Simulation summary

According to r2SCAN on HSE06 geometries, a Li_Al-Ti_Al pair in aluminum nitride (charge -2, spin 1/2, about Cs symmetry, nucleus: Al with 4 N at 1.85 to 1.90 Å, 3.21 Å from the atom with the most spin, mean of 2 alike) has a ²⁷Al nuclear quadrupole coupling constant (NQCC) of -2.87 MHz and a Voronoi atomic spin population ρ of 0.005 electrons.